Calculated properties

With r²SCAN, we obtain for CrBeLuO4 (Pnma) a mass density of 6.64 g/cm^3, an E_hull (compound itself excluded from the hull) of 114 meV atom⁻¹ and an energy of cohesion of 6.29 eV/atom.
With r²SCAN, we obtain for BiSbO2S (Cmc2_1) a mass density of 7.52 g/cm^3, an E_hull (compound itself excluded from the hull) of 48 meV atom⁻¹ and an energy of cohesion of 3.72 eV/atom.
With r²SCAN, we obtain for BeZrN2 (P3m1) a mass density of 5.00 g/cm^3, an E_hull (compound itself excluded from the hull) of 192 meV atom⁻¹ and an energy of cohesion of 6.14 eV/atom.
Calculations on chalcopyrite ZnSiSb2 with r2SCAN+rVV10 yield a mass density of 5.16 g/cm^3 and an energy of cohesion of 3.02 eV/atom.
With r²SCAN, we obtain for Sr3LaSi8 (P-4m2) a mass density of 3.84 g/cm^3, an E_hull (compound itself excluded from the hull) of 3 meV atom⁻¹, an energy of cohesion of 4.38 eV/atom and a N(EF) of 0.26 per eV per atom.
With r2SCAN+rVV10, we obtain for NaKSb2Se2S2 (P1) a mass density of 3.82 g/cm^3, an E_hull (compound itself excluded from the hull) of 29 meV atom⁻¹ and an energy of cohesion of 3.18 eV/atom.
Calculations on ZnNb3Zr (P4mm) with r²SCAN yield a mass density of 7.94 g/cm^3, an E_hull (compound itself excluded from the hull) of 33 meV atom⁻¹, an energy of cohesion of 5.39 eV/atom and a N(EF) of 0.98 per eV per atom.
Calculations on Al10Zn2Ta3 (C2/m) with r²SCAN yield a mass density of 6.60 g/cm^3, an E_hull (compound itself excluded from the hull) of 152 meV atom⁻¹, an energy of cohesion of 4.32 eV/atom and a N(EF) of 0.33 per eV per atom.
Calculations on MgCu9Sn2 (P-4m2) with r²SCAN yield a mass density of 8.35 g/cm^3, an E_hull (compound itself excluded from the hull) of 47 meV atom⁻¹, an energy of cohesion of 3.62 eV/atom and a N(EF) of 0.35 per eV per atom.
With r2SCAN+rVV10, we obtain for TlI2 (P21/c) a mass density of 6.01 g/cm^3, an E_hull (compound itself excluded from the hull) of 51 meV atom⁻¹ and an energy of cohesion of 2.17 eV/atom.
With r²SCAN, we obtain for GaScAs2 (Pna2_1) a mass density of 4.59 g/cm^3 and an energy of cohesion of 3.87 eV/atom.
With r²SCAN, we obtain for In3AuPd2Ti3Li2 (I-4m2) a mass density of 8.00 g/cm^3, an E_hull (compound itself excluded from the hull) of 25 meV atom⁻¹ and an energy of cohesion of 3.74 eV/atom.
Calculations on Ni3CoGdCa (R3m) with r²SCAN yield a mass density of 7.76 g/cm^3, an E_hull (compound itself excluded from the hull) of 57 meV atom⁻¹, an energy of cohesion of 4.28 eV/atom and a N(EF) of 0.41 per eV per atom.
Calculations on ZnMoTi3 (I4mm) with r²SCAN yield a mass density of 6.35 g/cm^3, an E_hull (compound itself excluded from the hull) of 36 meV atom⁻¹, an energy of cohesion of 4.37 eV/atom and a N(EF) of 1.28 per eV per atom.
Calculations on CsIO3 (R3m) with r²SCAN yield a mass density of 4.96 g/cm^3, an E_hull (compound itself excluded from the hull) of -84 meV atom⁻¹ and an energy of cohesion of 3.11 eV/atom. As measured, CsIO3 (monoclinic) has a density of 4.937 g/cm³ (293 K).
Calculations on GaCdAsSe (R3m) with r2SCAN+rVV10 yield a mass density of 5.55 g/cm^3, an E_hull (compound itself excluded from the hull) of 44 meV atom⁻¹ and an energy of cohesion of 3.07 eV/atom.
Calculations on Sn2GeO6 (P4_2/mnm) with r²SCAN yield a mass density of 6.74 g/cm^3, an E_hull (compound itself excluded from the hull) of 28 meV atom⁻¹ and an energy of cohesion of 4.87 eV/atom.
Calculations on SnYS2 (R-3m) with r2SCAN+rVV10 yield a mass density of 4.12 g/cm^3, an E_hull (compound itself excluded from the hull) of 214 meV atom⁻¹, an energy of cohesion of 4.92 eV/atom and a N(EF) of 0.17 per eV per atom.
Calculations on Cd3Ag6Sb4Se9S3 (P1) with r²SCAN yield a mass density of 5.53 g/cm^3, an E_hull (compound itself excluded from the hull) of 19 meV atom⁻¹ and an energy of cohesion of 2.83 eV/atom.
With vdW-DF-cx, we obtain for MoSiSe4 (P-3m1) a mass density of 5.89 g/cm^3, an E_hull (compound itself excluded from the hull) of 42 meV atom⁻¹ and a N(EF) of 0.04 per eV per atom.
With r²SCAN, we obtain for NbZrYB6 (P6mm) a mass density of 6.00 g/cm^3, an E_hull (compound itself excluded from the hull) of 15 meV atom⁻¹, an energy of cohesion of 6.80 eV/atom and a N(EF) of 0.12 per eV per atom.
With r2SCAN+D4, we obtain for CdGeTe3 (R3m) a mass density of 6.82 g/cm^3 and a N(EF) of 0.575 per eV per atom.
Calculations on LuBO3 (Cmcm) with r²SCAN yield a mass density of 7.43 g/cm^3, an E_hull (compound itself excluded from the hull) of -40 meV atom⁻¹ and an energy of cohesion of 7.14 eV/atom. When LuBO3 (phase not stated) is measured, the density is 6.9 g/cm³.
Calculations on Mg3H4O (Cmcm) with r2SCAN+rVV10 yield a mass density of 1.76 g/cm^3, an E_hull (compound itself excluded from the hull) of 57 meV atom⁻¹ and an energy of cohesion of 3.11 eV/atom.